- cubic Fe3V3C [Fd-3m]: r²SCAN+DMFT at 600 K with a fixed double counting change in resistivity ρ on lowering the assumed scattering rate from Γ to Γ/10 38 %, electronic contribution to the thermal conductivity of the paramagnetic phase at 600 K (DMFT) 15.3 W/(m K)
- orthorhombic CoNd2N3 [Immm], j: 0.2, double counting: fixed, bands: r2scan, kelvin: 600: r²SCAN+DMFT at 600 K with J = 0.2 eV and a fixed double counting change in resistivity ρ on lowering the assumed scattering rate from Γ to Γ/10 68 %